Simulation summary

chalcopyrite BeGeN2, (110) slab, film thickness 8.9 Å by DFT-LDA => CBM depth below vacuum 4.20 eV
calcium palladium rhodium germanide CaPdRhGe2 (I-4m2), neutral missing Rh atom (v_Rh), relative to the pure elements, supercell of 25 atoms by PET-OMat-S (machine-learned potential) => formation energy 1.42 eV
Sr3SiO (Pnma), As substituting for Si, 1 in 8 by r2SCAN meta-GGA => lattice constant a 7.127 Å, b lattice parameter 10.08 Å, c lattice constant 7.115 Å, average bond length at the dopant site (8 nearest neighbors) 3.398 Å, change in cell volume per atom -0.452 %
Pt2ZnGa2 intermetallic, thin (100)-oriented layer, thickness: approx. 14 Å, indexing: ordered cell, substitution: Al for outermost Ga by HISS => workfunction 4.89 eV
sodium palladium oxide Na2PdO3 (C2/m), neutral missing Pd atom (v_Pd), 36-atom simulation cell by r2SCAN+D3(BJ)-ATM => total magnetization of the cell 4 μB, largest on-site spin moment 0.563 μB
chromium nickel sulfide Cr5NiS8 (P-1), (010) slab, film thickness 10.3 Å by DFT (PBEsol) (remark: not the ground state; doubtful) => DOS within ~0.2 eV of EF 0.672 states/eV per atom, DOS spin polarization near EF 8.15 %, largest on-site spin moment 1.649 μB
BeCu2SiS4 (I-42m), Pb atom occupying a Cu lattice site (Pb_Cu), 1/10 substitution by DFT-LDA (remark: doubtful) => total magnetization of the cell 0.011 μB, largest on-site spin moment 0.001 μB
Sc4AsS3 (I4/mmm) by DFT (PBEsol) => DOS within ~0.4 eV of EF 0.459 states/eV per atom
Be4SO3 (Imma) by HSE06 hybrid DFT => V/N 8.9 Å³ per atom
BaCa3Sb2O (I4mm) by MACE-MPA-0 (machine-learned potential) => elastic stiffness constant C44 17.96 GPa, frequency of the highest optical mode at Γ in the computed cell 274.3 cm⁻¹, polycrystalline Poisson's ratio ν (Hill average) 0.244, isotropic aggregate VP 4.124 km/s, transverse wave speed cT in a polycrystalline solid 2.398 km/s, Debye temperature derived from elastic moduli 258.9 K
GaB4P5 (R3m) by GFN1-xTB (tight binding) (remark: doubtful: the average over energy may be far from the value at the Fermi level itself, and can even change the other way) => DOS within ~0.4 eV of EF 0.029 states/eV per atom
lutetium oxide LuO2 (C2/m), Ca atom occupying a Lu lattice site (Ca_Lu), 1/8 substitution by SCAN+rVV10 (remark: doubtful: it includes the strain energy of another functional's geometry) => substitutional energy 3.74 eV
Hf3Zr2SSe9 (P3m1), neutral missing Zr atom (v_Zr) (site 2 of 2), 45-atom simulation cell by r2SCAN+D3(BJ)-ATM (remark: doubtful: the moment doesn't fit the electron count, so bands are partly filled on this k-mesh) => total magnetization of the cell 2.982 μB, largest on-site spin moment 0.382 μB
ruthenium rhodium telluride RuRhTe4 (P21/c), neutral missing Ru atom (v_Ru), 24-atom simulation cell by HSE06 hybrid DFT => DOS within ~0.4 eV of EF 0.340 states/eV per atom
Ti3Cr2Si3 (P63/mcm) by v2-sregTM => DOS within ~0.4 eV of EF 0.749 states/eV per atom
rhodium nickel silicide Rh4NiSi2 (R-3m) by PET-OMat-S (machine-learned potential) => elastic stiffness constant C44 94.98 GPa, polycrystalline Poisson's ratio ν (Hill average) 0.322, isotropic aggregate VP 5.893 km/s, transverse wave speed cT in a polycrystalline solid 3.021 km/s, Debye temperature derived from elastic moduli 422.2 K
LaY5PSb5 (Cm) by TM (remark: doubtful: it includes the strain energy of another functional's geometry) => energy relative to the composition-weighted average of La6PSb5 and Y6PSb5 in their C2/m forms 4.921 meV per atom
B2NP (Pmn21), (100) surface, 4.3 Å film by HISS (remark: doubtful: it includes the strain energy of another functional's geometry) => surface energy per unit area 0.88 J/m2
Zr6Ga2Al (P-62m), (10-10) surface, 19.5 Å film by DFT (PBEsol) => surface energy per unit area 1.96 J/m2
cesium lithium lead selenide CsLiPbSe2 (C2/m), (100) slab, film thickness 7.6 Å by r2SCAN+rVV10 => CBM depth below vacuum 2.36 eV
Sc4Zr5 (I4/mmm) by MGGAC => DOS within ~0.2 eV of EF 1.173 states/eV per atom
MgRh2Pt intermetallic (P4/mmm), Pd atom occupying a Rh lattice site (Pd_Rh), 1/16 substitution by r2SCAN+SOC (remark: doubtful: it includes the strain energy of another functional's geometry) => substitutional energy -0.23 eV
GdIrIn (P31m), Ni substituting for Ir (next to 6 Gd and 3 In), 1 in 9 by HSE12s => DOS within ~0.4 eV of EF 0.537 states/eV per atom, DOS spin polarization near EF 11.89 %, total magnetization of the cell 65.14 μB, largest on-site spin moment 7.165 μB
GeSi2 (I41/amd), (110) slab, 12.4 Å thick hydrogen-passivated film by HSE06 hybrid DFT => calculated minimum direct band gap 1.677 eV